HSE06's gap, shifted by Allen-Heine-Cardona theory (PBEsol) and a learned potential's expansion (of a structure that only it relaxed) gives CdZnS2 (cadmium zinc sulfide) (P-4m2) a computed band gap at 300 K of 2.38 eV.